{"formula": "bare β-Ga2O3(010)", "case": "surface Ga atom (bonded to 5 O; 1.7 Å below the adsorbate-free surface's top heavy atom) beside the adsorbed product of the step TiCl4 → TiCl3* + Cl*, coverage 0.73 per nm²", "xc": "r²SCAN ΔSCF on r²SCAN+rVV10 geometries", "remark": "its lab check passed, but had no case like this; the surface is metastable, as it has a lower form; its calibration, in a metal, may not carry over; the product may have lower forms", "Ga 2p3/2 binding energy (referenced to the vacuum level of the adsorbate-free surface, calibrated to one measured line) [eV]": 1123.88}
{"formula": "ordered Mg0.25Zn0.75Se", "sg": "P-43m", "case": "tungsten dopant on a magnesium site, ordered alloy, elemental reference states for all atomic chemical potentials", "xc": "HSE06 hybrid DFT", "remark": "a hybrid suits this metal reservoir poorly; not checked against measurements", "E_form (EF at midgap) [eV]": 5.04, "most stable charge state with the Fermi level at midgap [e]": 2, "formation energy at the VBM for charge state +2 [eV]": 2.40, "formation energy at the VBM for charge state +1 [eV]": 3.80, "formation energy at the VBM for charge state 0 [eV]": 5.85}
{"formula": "aqueous conversion of [RuO2(C6H6O7)(H2O)] (trigonal bipyramidal, triplet, ligand bound by 1 alcohol O and 1 carboxyl O, protonated at carboxyl O ×2) to [RuO(C6H6O7)(OH)2(H2O)] (octahedral, singlet, ligand bound by 1 alcohol O and 1 carboxyl O, protonated at carboxyl O ×2)", "case": "balanced by liquid water; ligand, in any protonation state: citrate", "xc": "PBE0-D3(BJ)/SMD//B3LYP-D4 with no outer waters", "remark": "not checked against measurements", "ΔG⦵ at 25 °C [kJ/mol]": 25.7}
{"formula": "wurtzite ZnO(0001) thin film sandwiched between MoSi2(110) electrodes under short-circuit conditions", "case": "N = 8 cation planes, tetragonal MoSi2 strained to the film's in-plane lattice constants, abrupt interfaces, single-domain polarization", "xc": "HSE06 band edges on the r²SCAN+rVV10 line-up", "remark": "this method missed its lab check; the electrode is strained by up to 5.6%; carriers spilled into the film in r2SCAN+rVV10, so barriers and fields reflect a pinned band edge, not the interface", "electron SBH at the interface on the tail side of the polarization vector [eV]": -0.31, "electron SBH at the interface on the head side of the polarization vector [eV]": 0.60, "Φp (P pointing away from the interface) [eV]": 2.86, "Schottky barrier for holes ΦBp (P toward the contact) [eV]": 1.95}